* hydroxylated α-Al2O3(0001), with 15.3 bridging OH per nm², reaction (O)2AlEt* + H2O → (O)2Al(OH)* + C2H6 (co-reactant's ligand exchange; following O-H* + AlEt3 → O-AlEt2* + C2H6 and then O-H* + O-AlEt2* → (O)2AlEt* + C2H6; the grafted Al is bonded to two O and one OH of the surface), 1.37 nm² cell: transition-state theory on r²SCAN+rVV10 (remark: this method missed its lab check on barriers) log10 of the rate of crossing the barrier in s⁻¹ (from the gas at 1 Torr, per free site, 100 °C) -1.9, log10 of the rate of crossing the barrier in s⁻¹ (from the gas at 1 Torr, per free site, 200 °C) -1.0, log10 of the rate of crossing the barrier in s⁻¹ (from the gas at 1 Torr, per free site, 300 °C) -0.3, log10 of the rate of crossing the barrier in s⁻¹ (from the gas at 1 Torr, per free site, 400 °C) 0.2, log10 of the rate constant of crossing the barrier in s⁻¹ (from the adsorbed state, 100 °C) 0.2, log10 of the rate constant of crossing the barrier in s⁻¹ (from the adsorbed state, 200 °C) 2.9